{"compound": "Cs2Se", "space_group": "Pnma", "method": "HSE06, on r2SCAN+rVV10's cells", "pressure derivative of the HSE06 energy gap [meV per GPa]": 222.6}
{"compound": "orthorhombic ordered K2.5Na0.5OBr", "space_group": "Amm2", "method": "HSE06, on r2SCAN+rVV10's cells", "pressure derivative of the HSE06 energy gap [meV per GPa]": 87.9}
{"compound": "Y6NiI10", "space_group": "P-1", "method": "HSE06, on r2SCAN+rVV10's cells", "pressure derivative of the HSE06 energy gap [meV per GPa]": -107.0, "HSE06 band gap volume deformation potential [eV]": 2.33}
{"compound": "KNa2Ag3As2", "space_group": "R-3m", "method": "HSE06, on r2SCAN's cells", "pressure derivative of the HSE06 energy gap [meV per GPa]": -67.7}